DFT results

r2SCAN gives a (0001) film of Ni2AgIn2 (about 10 Å thick (on the ordered crystal's own axes)) a workfunction of 4.29 eV. HISS+SOC gives the (110) surface of HfTiMoNi (space group P4mm) (9.0 Å film) a workfunction of 4.07 eV. rev-vdW-DF2 predicts that the (100) facet of Bi2Ti (space group Fddd) (film thickness 4.3 Å) (remark: doubtful) has a workfunction of 4.44 eV. PBEsol predicts that the (11-20) surface of IrNi2Sb6 (space group P-31m) (9.9 Å film) has a workfunction of 4.63 eV. vdW-DF3-opt2 gives a (110) film of MgSc3In2 (about 8 Å thick, with Tl for the outermost In) a workfunction of 4.14 eV. HSE06 predicts that the (110) facet of Ca3Si4Zn2 (space group C2/m) (film thickness 7.7 Å) has a workfunction of 3.53 eV. vdW-DF3-opt1 predicts that the (101) facet of Hf2NNiZn (space group P4/nmm) (film thickness 13.0 Å) has a workfunction of 4.41 eV. PBEsol gives a (111)-oriented film of IrRh3 (thickness t ≈ 11 Å) a workfunction of 5.39 eV.